First-principles data

Calculations on K2SrHfTe4 (P2/m) with r2SCAN+rVV10 yield an electron effective mass along b of 0.19 m0, a me* along [101] of 1.7 m0 and a me* (3° from [10−1]) of 26 m0. With r2SCAN, we obtain for NaTa(BO3)2 (R-3) an in-plane (ab) electron effective mass of 1.0 m0 and an effective electron mass in the c direction of 4.6 m0. Calculations on Rb2MnHCl6 (I4/mmm) with r2SCAN+U+rVV10 yield an in-plane (ab) electron effective mass of 1.3 m0. Calculations on K2SrCeO4 (P2/m) with r2SCAN yield an electron effective mass along b of 13 m0. With r2SCAN+rVV10, we obtain for C28H32N2O4S4 (P-1) an electron effective mass at 3° from the b axis of 9.5 m0, an electron mass 14° off the a-axis of 16 m0 and an effective electron mass at 3° to the ab-plane normal of 48 m0. Calculations on GaTe (R3m) with r2SCAN+rVV10 yield an in-plane (ab) electron effective mass of 0.25 m0 and an effective electron mass in the c direction of 0.31 m0. With r2SCAN, we obtain for BiGaO3 (Pmc21) an effective electron mass in the a direction of 0.38 m0, an effective electron mass in the c direction of 0.48 m0 and an electron effective mass along b of 0.49 m0. With r2SCAN+rVV10, we obtain for Rb3K3CaBr8 (R-3m) an in-plane (ab) electron effective mass of 0.42 m0 and an effective electron mass in the c direction of 0.41 m0. Calculations on Ca5In2P6 (Pbam) with r2SCAN yield an effective electron mass in the c direction of 0.27 m0, an electron effective mass along b of 0.38 m0 and an effective electron mass in the a direction of 1.4 m0. With r2SCAN+rVV10, we obtain for LiBaCeSe3 (Cmcm) an effective electron mass in the a direction of 0.44 m0, an electron effective mass along b of 0.59 m0 and an effective electron mass in the c direction of 0.92 m0. Calculations on Ba5Nd8Mn4O21 (I4/m) with r2SCAN+U yield an in-plane (ab) electron effective mass of 4.6 m0 and an effective electron mass in the c direction of 1.2 m0. With r2SCAN, we obtain for AuCrS4 (P2/m) an electron effective mass along b of 0.32 m0, a me* along [10−1] of 0.37 m0 and a me* (21° from [101]) of 6.3 m0.